First-principles data

According to transition-state theory on optB88-vdW//r²SCAN+rVV10, the reaction O-[C4H12NSi]* + CoCp2 → O-Co(C5H5)* + [C4H12NSi]C5H5 (CoCp2 = bis(cyclopentadienyl)cobalt) at a full inhibitor layer of bis(dimethylamino)dimethylsilane (bound by SiMe2(NMe2)2 + H* → SiC4H12N* + C2H7N; 0.7 per nm²) on methylated amorphous SiO2 as a model for SiOCH, with 2.8 Si–CH3 nm⁻² and 1.4 OH nm⁻² (1.45 nm² cell, gas at 10 Pa) (remark: not checked against measurements; from a constrained structure, not a true saddle; one patch of a glass that a learned potential made; the slab may have a lower form; with estimated vibrations) has a decadic logarithm of the rate coefficient in s⁻¹ for reaction out of the adsorbed state at 250 °C of -30.3.